{"formula": "Cu2AgAsSe3S", "sg": "Cm, #8", "xc": "MACE-MPA-0 (machine-learned potential)", "E_mix (ref. AgCu2AsS4 and AgCu2AsSe4, both I-42m) [meV atom⁻¹]": 0.934}